Simulation summary

When the polar o-phase of HfO2 (Pca2₁) ((001) film, -3% epitaxial strain) is calculated with GGA-PBEsol (remark: not checked against measurements), the cell length a is 5.071 Å, the lattice parameter b is 4.867 Å and the c-axis length is 5.149 Å.
When the reaction Me-amd* + O* → CH3NC(CH3)NCH2* + OH* on Ru(0001) (Me-amd: N,N'-dimethylacetamidinate) is calculated with harmonic transition-state theory on optB88-vdW//rev-vdW-DF2 (remark: the same calculation in rev-vdW-DF2 missed its lab check on barriers), the log10(kf/s⁻¹) at 200 °C, per site at unit coverages is -0.6, the log10(kf/s⁻¹) at 300 °C, per site at unit coverages is 1.8, the log10(kf/s⁻¹) at 400 °C, per site at unit coverages is 3.5 and the log10(k_rev/s⁻¹) at 300 °C, per site at unit coverages is 4.2.
We ran r2SCAN+rVV10 on polar o-Hf0.5Zr0.5O2 with 6.25% of the cations replaced by Ge ((001)-oriented film, ε = +2% (biaxial), one Hf15Zr15Ge2O64 special quasirandom structure, monodomain, x1 along the long cell axis, x3 along P referenced to fluorite) (remark: not checked against measurements) and found that its effective piezoelectric coefficient d33,f of a clamped film along the film normal is -7.30 pm/V.
We ran r2SCAN + transition-state theory with r2SCAN vibrations on cobalt monosilicide (CoSi) in P2_13 (exactly stoichiometric) (remark: this method missed its lab check on diffusion in compounds; the vibrations' electronic state is unsure; a lower path may exist) and found that its log10 of the mass-transport (non-tracer) diffusion coefficient of Si in cm²/s at 100 °C is -33.8, its log10 of the mass-transport (non-tracer) diffusion coefficient of Si in cm²/s at 300 °C is -22.2, its log10 of the mass-transport (non-tracer) diffusion coefficient of Si in cm²/s at 400 °C is -19.0 and its frequency factor D0 for net Si transport (not the tracer value) is 0.3 cm²/s.